Computed values

Formula & Symmetry & System & Method & Result \\
\hline
GaNbF6 & Fm-3m & - & evGW0@PBEsol & calculated VBM–CBM gap 8.29 eV \\
D022 tantalum trialuminide & - & -1.5% (100) biaxial strain & r2SCAN meta-GGA & lowest zone-center optical phonon frequency (negative if imaginary) 172.1 cm^-1 \\